Calculated properties

Formula	Symmetry	System	Functional	Remark	Substitutional energy [eV]
cubic Rb2NaAsF6	Fm-3m	Cd_Na defect, 1 out of 4	SCAN+rVV10	doubtful: it includes the strain energy of another functional's geometry	4.4
tetragonal V2MoFe	P4/mmm	Cu_Fe defect, 1 out of 8	PBEsol	-	0.8